First-principles data

Within HSE06//r²SCAN+rVV10, the hydroxylated β-Ga₂O₃(010) surface (initially 5.8 terminal OH nm⁻² and 5.8 bridging OH nm⁻²) at an adsorbed HF coverage of 1.5 nm⁻² (1.37 nm² supercell) is found to have a vacuum potential energy step change from the unmodified surface, relative to the deep-slab potential of 0.29 eV.
a rearranged form of α-cristobalite SiO2(101) with NH2, after replacing 4.9 NH2 per nm² by Cl (1.63 nm² supercell) was studied in RPBE//r²SCAN+rVV10 (remark: the surface is metastable, as it has a lower form), where its vacuum potential energy step change from the unmodified surface, relative to the deep-slab potential equals 2.07 eV.